Simulation summary

Task: estimate the PET-MAD-S 1.6 (machine-learned potential) result for Ti4RuIrSi4 (C2/m).
Answer: heat of formation -0.83 eV atom⁻¹

Q: What does rev-vdW-DF2 give for hexagonal HfTiBS (P6$_{3}$mc)?
A: The density of states N(E) averaged over approximately E$_{F}$ ± 0.2 eV is 0.474 states/eV per atom.

Q: What does rVV10 give for rhombohedral NbW$_{3}$O$_{8}$ (R3m)?
A: The B$_{0}$ is 108 GPa.

Task: estimate the rVV10 result for monoclinic ScBi$_{3}$Se$_{4}$Te$_{2}$ (Cm).
Answer: heat of formation -0.59 eV atom⁻¹

Task: estimate the PET-MAD-S 1.6 (machine-learned potential) result for Li2MgSiSe4 (I-4).
Answer: cell volume per atom 23.7 Å³ per atom

Q: What does HISS give for chalcopyrite zinc silicon nitride?
A: The electron effective mass is 0.36 mₑ.

Task: estimate the r2SCAN result for tetragonal NaAg$_{4}$Br$_{5}$ (I4/mmm) (lattice parameters set to NaAg$_{4}$Cl$_{5}$ values).
Answer: wavenumber of the lowest-lying optical phonon at the Brillouin zone centre (negative if imaginary) 14.72 cm^-1, direction-averaged optical dielectric constant 5.087, static refractive index n(0) averaged over directions 2.255 and linear birefringence (e-ray index minus o-ray index) -0.035

Task: estimate the r2SCAN result for In6NP4As (R3) (+1% biaxial strain in the (0001) plane).
Answer: wavenumber of the lowest-lying optical phonon at the Brillouin zone centre (negative if imaginary) 54.96 cm^-1

Task: estimate the PBEsol result for tetragonal Dy$_{2}$AsO$_{2}$ (I4/mmm).
Answer: mass density 8.364 g/cc, average nearest-neighbor distance ⟨d$_{NN}$⟩ 2.408 Å, lattice constant a 3.736 Å, length of lattice vector c 12.29 Å and average Dy-site bond length (4 nearest neighbors) 2.193 Å

Q: What does HSE12s give for rhombohedral Ti$_{2}$InC (R3m)?
A: The calculated electronic band gap is 0.00 eV.
Measurements on Ti2InC (P63/mmc) find a band gap of 0 eV (a metal, no gap).

Q: What does PBEsol give for hexagonal Hf$_{2}$N$_{2}$Se (P6$_{3}$/mmc)?
A: The cell volume per atom is 14.6 Å³ per atom.

Q: What does HSE06 give for orthorhombic BaCaPd$_{2}$Al$_{4}$ (Amm2)?
A: The B$_{0}$ is 51 GPa.

Task: estimate the DSH result for orthorhombic hafnium germanate (Pmn2$_{1}$) (lattice parameters set to HfZrO$_{4}$ values).
Answer: calculated direct gap E$_{g}$,dir 3.446 eV

Q: What does PET-OMat-S (machine-learned potential) give for trigonal V$_{6}$CN$_{5}$ (P-3m1)?
A: The cell volume per atom is 8.8 Å³ per atom.

Q: What does SCAN give for tetragonal Sc$_{2}$CuSi$_{2}$ (P4/mbm) (lattice parameters set to Sc$_{2}$AgSi$_{2}$ values)?
A: The calculated electronic band gap is 0.00 eV.

Task: estimate the LDA result for orthorhombic C$_{3}$Si (Pmma).
Answer: wavenumber of the lowest-lying optical phonon at the Brillouin zone centre (negative if imaginary) 263.3 cm^-1

Q: What does GFN1-xTB (tight binding) give for PbGe5Si2 (Pmm2)?
A: The density of states N(E) averaged over approximately E$_{F}$ ± 0.2 eV is 0.105 states/eV per atom, the G$_{H}$ is 25.62 GPa, the aggregate Young's modulus Y (VRH) is 67.82 GPa, the VRH Poisson's ratio is 0.324, the longitudinal sound velocity v$_{l}$ (polycrystalline) is 4.400 km/s and the S-wave velocity of the polycrystalline material is 2.246 km/s.

Q: What does PBEsol give for tetragonal BaCaW$_{2}$O$_{8}$ (I-4) (remark: doubtful)?
A: The directionally averaged hole effective mass (harmonic mean) is 2.349 mₑ.

Task: estimate the r2SCAN+SOC result for orthorhombic PbLaAgSeTe$_{2}$ (Cmcm).
Answer: calculated direct gap E$_{g}$,dir 1.073 eV

Q: What does HSE06+D3(BJ) give for W3SnS7Se (P3m1) (remark: doubtful: it includes the strain energy of another functional's geometry)?
A: The heat of formation is -0.67 eV atom⁻¹.

Task: estimate the WC result for Cu2HgGeS2Te2 (Fmm2) (remark: doubtful: it includes the strain energy of another functional's geometry).
Answer: heat of formation -0.17 eV atom⁻¹

Q: What does PBEsol give for rhombohedral ordered AlP$_{0.75}$Sb$_{0.25}$ (R3m) (remark: without LO-TO splitting)?
A: The highest Γ-point phonon frequency is 438 cm^-1.

Q: What does PBEsol give for monoclinic Sn$_{2}$GeSe$_{3}$ (Cm)?
A: The cell volume per atom is 24.7 Å³ per atom.

Task: estimate the PBEsol result for Mg6RhAg (I4/mmm).
Answer: cell volume per atom 19.0 Å³ per atom